Calculated properties

compound  symmetry  theory  remark  result
Sr₂AmOsO₆  P2₁/c  DFT (r2SCAN)  -  EFG Vzz (Sr) -4.62 ×10²¹ V/m²; asymmetry parameter η of the Sr EFG tensor 0.17; magnitude of e²qQ/h at the Sr site 34.0 MHz; highest nuclear quadrupole resonance frequency of strontium 5.66 MHz
Sc₂Ni₆Si  C2/m  DFT (r2SCAN)  -  lightness (L*) 81; a* coordinate in CIELAB color space 1; CIELAB yellow-blue coordinate b* 2; CIELAB chroma C* 2
Mg₂Pd₂InGa  Pmc2₁  DFT (r2SCAN)  -  PDOS(EF) of palladium 4d orbitals per eV per atom of Pd 0.15; PDOS(EF) of indium 5s orbitals per eV per atom of In 0.086; PDOS(EF) of indium 5p orbitals per eV per atom of In 0.40; PDOS(EF) of gallium 4s orbitals per eV per atom of Ga 0.097; PDOS(EF) of gallium 4p orbitals per eV per atom of Ga 0.49
La₂CuCoO₆  R-3  hybrid DFT (HSE06)  -  computed band gap 1.61 eV
SrMg₂Au₄Al  R-3m  DFT (r2SCAN)  metallic, and in good metals electrons carry most of the heat  Pugh's ratio B/G 2.56; longitudinal acoustic velocity 3.29 km/s; shear sound velocity 1.67 km/s; Debye-averaged speed of sound 1.87 km/s; θD 203 K; theoretical minimum κL 0.49 W/m-K
ScRhCuAl  F-43m  DFT (r2SCAN)  -  volume 14.9 Å^3/atom
ScCu₄Au  F-43m  DFT (r2SCAN)  -  Re(ε) at 633 nm -2.3; imaginary part of the relative permittivity at 633 nm 21
Y₃PdIn₃Si₂  P-62m  DFT (r2SCAN)  -  shortest In–Si distance 2.77 Å; shortest Pd–In distance 2.80 Å; shortest Y–Pd distance 2.98 Å
Al₂S₃  C2/m  r2SCAN shifted to the HSE06 gap  -  refractive index at 589 nm for light polarized nearly perpendicular to the ab plane 2.54; nb(589 nm) 2.58; n (λ = 589 nm, E at 10° to a) 2.59
W₂RuB₂  Pnnm  DFT (r2SCAN)  -  interband ε2 at 0.5 eV 107; interband ε2 at 0.75 eV 65; interband ε2 at 1 eV 44; interband ε2 at 1.25 eV 43; interband ε2 at 1.5 eV 33; interband ε2 at 2 eV 31
CsBi(SO₄)₂  R-3  DFT (r2SCAN)  -  number of 3p electrons per sulfur atom in filled states 1.2; normalized first moment of the occupied S 3p projected density of states about the VBM -6.08 eV; number of 2p electrons per oxygen atom in filled states 4.9; normalized first moment of the occupied O 2p projected density of states about the VBM -2.90 eV
V5Mo4Ru  P4/mmm  DFT (r2SCAN)  -  EFG Vzz (Ru) -5.43 ×10²¹ V/m²; asymmetry parameter η of the Ru EFG tensor 0.00; magnitude of e²qQ/h at the Ru site 60.4 MHz; highest nuclear quadrupole resonance frequency of ruthenium 18.1 MHz